Simulation summary

[RPA@r²SCAN] Ru4Al3Ge in Im-3m: energy of mixing from RuAl and RuGe in the Pm-3m structure = -38.10 meV/atom
[PET-OMAD-S (machine-learned potential)] Ru₂AlGe in P4/mmm (remark: doubtful: the cell and its end members may not have kept one structure): energy of mixing from RuAl and RuGe in the Pm-3m structure = -55.46 meV/atom